DFT results

Task: estimate the LAK result for AuTlSb in Pna21 (r2SCAN structure, axes c < a < b) (remark: without dispersion, so weakly bound layers or chains may lie too far apart).
Answer: Sharvin conductance per unit area through the (111) plane 0.0909 ×10¹⁵ S/m²

Q: What does r²SCAN give for LaCuAl3 intermetallic in I4mm (r2SCAN-optimized geometry)?
A: The Sharvin conductance per unit area through the (001) plane is 0.328 ×10¹⁵ S/m², the Sharvin conductance per unit area through the (100) plane is 0.398 ×10¹⁵ S/m², the Sharvin conductance per unit area through the (110) plane is 0.368 ×10¹⁵ S/m², the Sharvin conductance per unit area through the (101) plane is 0.398 ×10¹⁵ S/m² and the Sharvin conductance per unit area through the (111) plane is 0.371 ×10¹⁵ S/m².

Q: What does r²SCAN give for Zr2InN in P63/mmc (r2SCAN structure)?
A: The Sharvin conductance per unit area through the (0001) plane is 0.413 ×10¹⁵ S/m², the Sharvin conductance per unit area through the (10-10) plane is 0.388 ×10¹⁵ S/m², the Sharvin conductance per unit area through the (11-20) plane is 0.386 ×10¹⁵ S/m² and the Sharvin conductance per unit area through the (10-11) plane is 0.398 ×10¹⁵ S/m².

Task: estimate the r2SCAN with spin–orbit coupling result for D023-Ga3Zr in I4/mmm (r2SCAN-optimized geometry).
Answer: Sharvin conductance per unit area through the (001) plane 0.296 ×10¹⁵ S/m², Sharvin conductance per unit area through the (100) plane 0.455 ×10¹⁵ S/m², Sharvin conductance per unit area through the (110) plane 0.460 ×10¹⁵ S/m², Sharvin conductance per unit area through the (101) plane 0.451 ×10¹⁵ S/m² and Sharvin conductance per unit area through the (111) plane 0.456 ×10¹⁵ S/m²

Task: estimate the LAK result for lanthanum indium silicide (La2InSi2) in Pbam (r2SCAN-optimized geometry with lattice parameters c < a < b).
Answer: Sharvin conductance per unit area through the (111) plane 0.294 ×10¹⁵ S/m²

Task: estimate the r²SCAN result for Zr2CuGe4 in Cmcm (r2SCAN structure, axes c < a < b).
Answer: Sharvin conductance per unit area through the (111) plane 0.349 ×10¹⁵ S/m²

Q: What does HSE06 give for LiPd2Sn intermetallic in Fm-3m (r2SCAN-optimized geometry) (remark: the lattice has imaginary phonons at 295 K in one or more functionals)?
A: The Sharvin conductance per unit area through the (001) plane is 0.904 ×10¹⁵ S/m², the Sharvin conductance per unit area through the (110) plane is 0.895 ×10¹⁵ S/m² and the Sharvin conductance per unit area through the (111) plane is 0.916 ×10¹⁵ S/m².

Task: estimate the GGA-PBEsol result for rhodium germanide (Rh5Ge3) in Pbam (r2SCAN-optimized geometry with lattice parameters c < a < b).
Answer: Sharvin conductance per unit area through the (111) plane 0.409 ×10¹⁵ S/m²

Q: What does r²SCAN give for LiPd in P-6m2 (r2SCAN structure)?
A: The Sharvin conductance per unit area through the (0001) plane is 0.257 ×10¹⁵ S/m², the Sharvin conductance per unit area through the (10-10) plane is 0.722 ×10¹⁵ S/m², the Sharvin conductance per unit area through the (11-20) plane is 0.768 ×10¹⁵ S/m² and the Sharvin conductance per unit area through the (10-11) plane is 0.649 ×10¹⁵ S/m².

Q: What does r2SCAN with spin–orbit coupling give for La2Zn3Ge6 in Cmcm (r2SCAN structure, axes c < a < b)?
A: The Sharvin conductance per unit area through the (001) plane is 0.196 ×10¹⁵ S/m², the Sharvin conductance per unit area through the (100) plane is 0.196 ×10¹⁵ S/m², the Sharvin conductance per unit area through the (010) plane is 0.0960 ×10¹⁵ S/m², the Sharvin conductance per unit area through the (110) plane is 0.193 ×10¹⁵ S/m², the Sharvin conductance per unit area through the (101) plane is 0.212 ×10¹⁵ S/m² and the Sharvin conductance per unit area through the (011) plane is 0.193 ×10¹⁵ S/m².

Q: What does GGA-PBEsol give for Hf5Sn4 in P63/mcm (r2SCAN structure)?
A: The Sharvin conductance per unit area through the (0001) plane is 0.434 ×10¹⁵ S/m², the Sharvin conductance per unit area through the (10-10) plane is 0.243 ×10¹⁵ S/m², the Sharvin conductance per unit area through the (11-20) plane is 0.247 ×10¹⁵ S/m² and the Sharvin conductance per unit area through the (10-11) plane is 0.383 ×10¹⁵ S/m².

Task: estimate the GGA-PBEsol result for scandium palladium silicide (ScPdSi) in Pnma (DFT-r2SCAN optimised structure, b_0 < a_0 < c_0).
Answer: Sharvin conductance per unit area through the (111) plane 0.502 ×10¹⁵ S/m²

Task: estimate the LAK result for Li8Pb3 intermetallic in R-3m (r2SCAN-optimized geometry).
Answer: Sharvin conductance per unit area through the (0001) plane 0.221 ×10¹⁵ S/m², Sharvin conductance per unit area through the (10-10) plane 0.361 ×10¹⁵ S/m², Sharvin conductance per unit area through the (11-20) plane 0.358 ×10¹⁵ S/m² and Sharvin conductance per unit area through the (10-11) plane 0.356 ×10¹⁵ S/m²

Q: What does HSE06 give for BaPd5 intermetallic in P6/mmm (r2SCAN-optimized geometry)?
A: The Sharvin conductance per unit area through the (0001) plane is 0.701 ×10¹⁵ S/m², the Sharvin conductance per unit area through the (10-10) plane is 0.464 ×10¹⁵ S/m², the Sharvin conductance per unit area through the (11-20) plane is 0.463 ×10¹⁵ S/m² and the Sharvin conductance per unit area through the (10-11) plane is 0.669 ×10¹⁵ S/m².

Q: What does LAK give for base-centered orthorhombic (BCO) NiTi (r2SCAN-relaxed structure, a < c < b)?
A: The Sharvin conductance per unit area through the (111) plane is 0.411 ×10¹⁵ S/m².

Q: What does HSE06 give for YRh3 intermetallic in P63/mmc (r2SCAN-optimized geometry)?
A: The Sharvin conductance per unit area through the (0001) plane is 0.473 ×10¹⁵ S/m², the Sharvin conductance per unit area through the (10-10) plane is 0.592 ×10¹⁵ S/m², the Sharvin conductance per unit area through the (11-20) plane is 0.618 ×10¹⁵ S/m² and the Sharvin conductance per unit area through the (10-11) plane is 0.595 ×10¹⁵ S/m².

Q: What does GGA-PBEsol give for Hf2In5 intermetallic in P4/mbm (r2SCAN-optimized geometry)?
A: The Sharvin conductance per unit area through the (001) plane is 0.558 ×10¹⁵ S/m², the Sharvin conductance per unit area through the (100) plane is 0.212 ×10¹⁵ S/m², the Sharvin conductance per unit area through the (110) plane is 0.203 ×10¹⁵ S/m², the Sharvin conductance per unit area through the (101) plane is 0.539 ×10¹⁵ S/m² and the Sharvin conductance per unit area through the (111) plane is 0.521 ×10¹⁵ S/m².

Q: What does r2SCAN with spin–orbit coupling give for LuAu3 intermetallic in Pmmn (r2SCAN-relaxed structure, a < c < b)?
A: The Sharvin conductance per unit area through the (001) plane is 0.396 ×10¹⁵ S/m², the Sharvin conductance per unit area through the (100) plane is 0.545 ×10¹⁵ S/m², the Sharvin conductance per unit area through the (010) plane is 0.552 ×10¹⁵ S/m², the Sharvin conductance per unit area through the (110) plane is 0.542 ×10¹⁵ S/m², the Sharvin conductance per unit area through the (101) plane is 0.504 ×10¹⁵ S/m² and the Sharvin conductance per unit area through the (011) plane is 0.503 ×10¹⁵ S/m².

Task: estimate the r²SCAN result for AuCu3-type Ga3Lu (r2SCAN-optimized geometry).
Answer: Sharvin conductance per unit area through the (001) plane 0.822 ×10¹⁵ S/m², Sharvin conductance per unit area through the (110) plane 0.822 ×10¹⁵ S/m² and Sharvin conductance per unit area through the (111) plane 0.807 ×10¹⁵ S/m²

Q: What does GGA-PBEsol give for lanthanum copper germanide (La2CuGe6) in Amm2 (DFT-r2SCAN optimised structure, b_0 < a_0 < c_0)?
A: The Sharvin conductance per unit area through the (111) plane is 0.327 ×10¹⁵ S/m².

Task: estimate the GGA-PBEsol result for palladium thallium selenide (Pd3Tl2Se2) in R-3m (r2SCAN-optimized geometry).
Answer: Sharvin conductance per unit area through the (0001) plane 0.349 ×10¹⁵ S/m², Sharvin conductance per unit area through the (10-10) plane 0.352 ×10¹⁵ S/m², Sharvin conductance per unit area through the (11-20) plane 0.358 ×10¹⁵ S/m² and Sharvin conductance per unit area through the (10-11) plane 0.340 ×10¹⁵ S/m²

Task: estimate the LAK result for Hf3Ir5B2 in P4/mbm (r2SCAN structure).
Answer: Sharvin conductance per unit area through the (001) plane 0.909 ×10¹⁵ S/m², Sharvin conductance per unit area through the (100) plane 0.0648 ×10¹⁵ S/m², Sharvin conductance per unit area through the (110) plane 0.0628 ×10¹⁵ S/m², Sharvin conductance per unit area through the (101) plane 0.854 ×10¹⁵ S/m² and Sharvin conductance per unit area through the (111) plane 0.808 ×10¹⁵ S/m²

Task: estimate the HSE06 result for platinum indium arsenide (Pt8In2As) in P4/mmm (r2SCAN-optimized geometry).
Answer: Sharvin conductance per unit area through the (001) plane 0.264 ×10¹⁵ S/m², Sharvin conductance per unit area through the (100) plane 0.353 ×10¹⁵ S/m², Sharvin conductance per unit area through the (110) plane 0.364 ×10¹⁵ S/m², Sharvin conductance per unit area through the (101) plane 0.346 ×10¹⁵ S/m² and Sharvin conductance per unit area through the (111) plane 0.360 ×10¹⁵ S/m²

Q: What does GGA-PBEsol give for D022-Ga3Ti (remark: not checked against measurements)?
A: The Sharvin conductance per unit area through the (001) plane is 0.494 ×10¹⁵ S/m², the Sharvin conductance per unit area through the (100) plane is 0.552 ×10¹⁵ S/m², the Sharvin conductance per unit area through the (110) plane is 0.501 ×10¹⁵ S/m², the Sharvin conductance per unit area through the (101) plane is 0.553 ×10¹⁵ S/m², the Sharvin conductance per unit area through the (111) plane is 0.506 ×10¹⁵ S/m² and the orientation-averaged ballistic conductance per unit area is 0.526 ×10¹⁵ S/m².